First-principles data

Task: estimate the PBE+D3(BJ) result for HfTiS₄ in P3̄m1 (uniaxially strained by -1.2% along [0001]).
Answer: lowest optical phonon at the zone centre (negative if imaginary) 38.24 cm⁻¹

Task: estimate the DFT (PBEsol) result for SiSn in Fmmm (-3.6% (010) biaxial strain).
Answer: lowest optical phonon at the zone centre (negative if imaginary) 54.45 cm⁻¹

Q: What does DFT (PBE) give for PtSb2 in Pa-3 (on the lattice of PtBi2)?
A: The lowest optical phonon at the zone centre (negative if imaginary) is 62.99 cm⁻¹.

Task: estimate the DFT (PBEsol) result for YLuZr2O7 in Imma.
Answer: lowest optical phonon at the zone centre (negative if imaginary) -30.37 cm⁻¹

Task: estimate the PET-OMat-S (machine-learned potential) result for TiRuIrAl in P4mm.
Answer: lowest optical phonon at the zone centre (negative if imaginary) 138.1 cm⁻¹

Task: estimate the MACE-MPA-0+D3(BJ) (machine-learned potential) result for zirconium titanate (ZrTiO₄) in I4̄m2 (-1% (001) biaxial strain).
Answer: lowest optical phonon at the zone centre (negative if imaginary) -110.4 cm⁻¹

Task: estimate the SevenNet-l3i5 (machine-learned potential) result for BaCaHf₂O₆ in Pmm2.
Answer: lowest optical phonon at the zone centre (negative if imaginary) -109.0 cm⁻¹

Task: estimate the DFT (PBEsol) result for titanium(IV) oxide (TiO₂) in P3₂21 (+0.8% (0001) biaxial strain).
Answer: lowest optical phonon at the zone centre (negative if imaginary) 26.94 cm⁻¹

Q: What does optB88-vdW give for WMoS₄ in P6̄m2?
A: The lowest optical phonon at the zone centre (negative if imaginary) is 27.76 cm⁻¹.

Q: What does DFT (PBE) give for CaF2-type PtGa₂ (+0.8% (001) biaxial strain)?
A: The lowest optical phonon at the zone centre (negative if imaginary) is 151.9 cm⁻¹.

Q: What does PET-OMat-S (machine-learned potential) give for B₂S₂Te in I4₁md?
A: The lowest optical phonon at the zone centre (negative if imaginary) is 62.67 cm⁻¹.

Q: What does CHGNet 0.3.0 (machine-learned potential) give for Hg₂Mn₃O₈ in C2/m?
A: The lowest optical phonon at the zone centre (negative if imaginary) is 40.29 cm⁻¹.

Q: What does DFT (PBE) give for ZrTi₂O₆ in C222?
A: The lowest optical phonon at the zone centre (negative if imaginary) is 14.92 cm⁻¹ and the mean electronic relative permittivity is 3.322.

Task: estimate the PBE+D3(BJ) result for SnGeO₄ in Cmmm (+3% (001) biaxial strain).
Answer: lowest optical phonon at the zone centre (negative if imaginary) 123.7 cm⁻¹

Task: estimate the DFT (PBEsol) result for anatase-type zirconium(IV) oxide in I4₁/amd (uniaxially strained by -2.25% along [001], zero transverse strain).
Answer: lowest optical phonon at the zone centre (negative if imaginary) 125.3 cm⁻¹, mean electronic relative permittivity 4.485, long-wavelength refractive index (mean over directions) 2.118 and birefringence (extraordinary less ordinary index) -0.052
In the lab, unstrained ZrO2 (phase not stated) shows an electronic permittivity of 4.8 (from refractive index squared), a refractive index of 2.2 (at 633 nm) and a size of the birefringence of 0.07.

Q: What does DFT (PBE) give for Zr₃GeO₈ in Immm?
A: The lowest optical phonon at the zone centre (negative if imaginary) is 57.94 cm⁻¹.

Task: estimate the PET-OMat-S (machine-learned potential) result for Sc₂Ag₅Al in R3̄m.
Answer: lowest optical phonon at the zone centre (negative if imaginary) 58.27 cm⁻¹

Q: What does PET-MAD-S 1.6+D3(BJ) (machine-learned potential) give for Al8Te2Se3S3 in P3m1?
A: The lowest optical phonon at the zone centre (negative if imaginary) is 10.93 cm⁻¹.

Q: What does PET-MAD-S 1.6 (machine-learned potential) give for NaPbSi in P6₃/mmc?
A: The lowest optical phonon at the zone centre (negative if imaginary) is -124.5 cm⁻¹.

Task: estimate the PET-MAD-S 1.6+D3(BJ) (machine-learned potential) result for HfSnI₈ in P2.
Answer: lowest optical phonon at the zone centre (negative if imaginary) 30.07 cm⁻¹

Q: What does SevenNet-0 (machine-learned potential) give for MnVBi2Br2 in Pm (remark: not the ground state)?
A: The lowest optical phonon at the zone centre (negative if imaginary) is 26.75 cm⁻¹.

Task: estimate the PET-OMat-S (machine-learned potential) result for CrMn₃Ge₄ in R3.
Answer: lowest optical phonon at the zone centre (negative if imaginary) 127.9 cm⁻¹

Task: estimate the SevenNet-l3i5 (machine-learned potential) result for Pb₂HfTiO₆ in Fm3̄m.
Answer: lowest optical phonon at the zone centre (negative if imaginary) -118.8 cm⁻¹

Q: What does DFT (PBEsol) give for B3AlP2As2 in Cm?
A: The lowest optical phonon at the zone centre (negative if imaginary) is 54.88 cm⁻¹.

Q: What does DFT (PBEsol) give for GaAl₂P₂As in Imm2?
A: The lowest optical phonon at the zone centre (negative if imaginary) is 97.84 cm⁻¹, the mean electronic relative permittivity is 9.596 and the long-wavelength refractive index (mean over directions) is 3.098.

Q: What does MACE-MPA-0 (machine-learned potential) give for Ti3CN2 in P-3m1?
A: The lowest optical phonon at the zone centre (negative if imaginary) is 120.5 cm⁻¹.

Task: estimate the PET-OMat-S (machine-learned potential) result for Bi2MnAlO6 in P4/mmm.
Answer: lowest optical phonon at the zone centre (negative if imaginary) -185.1 cm⁻¹

Task: estimate the WC result for Ge₃Si₅ in Amm2.
Answer: lowest optical phonon at the zone centre (negative if imaginary) 73.58 cm⁻¹

Q: What does DFT (PBEsol) give for RuMoN₂ in P3̄m1?
A: The lowest optical phonon at the zone centre (negative if imaginary) is 66.99 cm⁻¹.

Task: estimate the DFT (PBE) result for WN2 in P-6m2.
Answer: lowest optical phonon at the zone centre (negative if imaginary) 555.5 cm⁻¹, mean electronic relative permittivity 13.87 and long-wavelength refractive index (mean over directions) 3.724

Q: What does vdW-DF-cx give for SnGeSSe in R3m (remark: doubtful: it relaxed to a cell whose proportions differ from the given one's by over 8%)?
A: The lowest optical phonon at the zone centre (negative if imaginary) is 60.02 cm⁻¹.

Task: estimate the DFT (PBE) result for KO in P-62m.
Answer: lowest optical phonon at the zone centre (negative if imaginary) 98.59 cm⁻¹, mean electronic relative permittivity 2.543, long-wavelength refractive index (mean over directions) 1.595 and birefringence (extraordinary less ordinary index) 0.068